DFT results

According to r2SCAN+rVV10, Ac2 La1 Na3 Te6 (#12) has a calculated lowest direct bandgap of 2.00 eV and a calculated E_gap with SO coupling of 1.66 eV.
At the HSE level, F13 H4 P1 Sr2 (#91) shows a calculated lowest direct bandgap of 9.97 eV and a calculated E_gap with SO coupling of 9.97 eV.
At the HSE level, K2Cu(SeO4)2·6H2O Tutton's salt shows a calculated lowest direct bandgap of 4.62 eV.
According to r2SCAN+U, Cu3Sc2(SeO3)6 (P21/c) has a calculated lowest direct bandgap of 1.89 eV.
At the r2SCAN+U+rVV10 level, WCl3 (P1) shows a calculated lowest direct bandgap of 1.11 eV and a calculated E_gap with SO coupling of 0.92 eV.
According to HSE, I1 Pb2 S4 U1 (#12) has a calculated lowest direct bandgap of 1.59 eV.
According to HSE, ZnF2 (Pbcn) has a calculated lowest direct bandgap of 6.28 eV and a calculated E_gap with SO coupling of 6.26 eV. Experiment gives ZnF2 (P42/mnm) a band gap of 7.0 eV.
According to HSE, Ba8 N1 S3 Se3 (#166) has a calculated lowest direct bandgap of 0.73 eV.
According to HSE, Ca2 O6 Rh1 Ru1 (#14) has a calculated lowest direct bandgap of 1.21 eV.
According to r2SCAN+U, AgCoF4 (Cmmm) has a calculated lowest direct bandgap of 0.83 eV.
At the HSE level, Tl3SmSb2Se6 (C2/m) (remark: 4f levels left out) shows a calculated lowest direct bandgap of 1.33 eV, a calculated E_gap with SO coupling of 0.96 eV and a calculated min. direct gap (incl. SOC) of 1.19 eV.
At the HSE level, Cl4 K1 Tl3 (#65) shows a calculated lowest direct bandgap of 3.22 eV, a calculated E_gap with SO coupling of 2.92 eV and a calculated min. direct gap (incl. SOC) of 2.93 eV.
At the HSE level, Li2CdSiO4 (Pmn21) shows a calculated lowest direct bandgap of 4.90 eV and a calculated E_gap with SO coupling of 4.58 eV.
At the HSE level, BaMn2FeSi2O9 (C2) shows a calculated lowest direct bandgap of 2.21 eV.
At the HSE level, monoclinic InPO4·2H2O shows a calculated lowest direct bandgap of 6.04 eV and a calculated E_gap with SO coupling of 6.04 eV.
According to HSE, Cu1 O7 P2 Zn1 (#2) has a calculated lowest direct bandgap of 4.20 eV.
At the HSE level, C16H14O4S2 (#2) shows a calculated lowest direct bandgap of 3.87 eV and a calculated E_gap with SO coupling of 3.78 eV.
According to r2SCAN+U+rVV10, Br1 Cl2 In1 Mn1 (#11) has a calculated lowest direct bandgap of 3.23 eV.
At the r2SCAN+U level, PbCu2MnCl6 (R-3) shows a calculated lowest direct bandgap of 2.50 eV and a calculated E_gap with SO coupling of 1.91 eV.
According to HSE, Ag3 P4 S12 Tl5 (#15) has a calculated lowest direct bandgap of 2.60 eV, a calculated E_gap with SO coupling of 2.44 eV and a calculated min. direct gap (incl. SOC) of 2.49 eV.
At the r²SCAN level, Ge1 Pd2 Sn1 Ti2 (#6) shows a calculated lowest direct bandgap of 0.62 eV and a calculated E_gap with SO coupling of 0.59 eV.
At the HSE level, Bi2Al4O9 (Pbam) shows a calculated lowest direct bandgap of 4.09 eV, a calculated E_gap with SO coupling of 3.92 eV and a calculated min. direct gap (incl. SOC) of 3.92 eV.
At the HSE level, Ca2 In2 S5 (#164) shows a calculated lowest direct bandgap of 1.67 eV and a calculated E_gap with SO coupling of 1.64 eV.
According to HSE, Cd6 Fe1 O8 (#139) has a calculated lowest direct bandgap of 1.37 eV.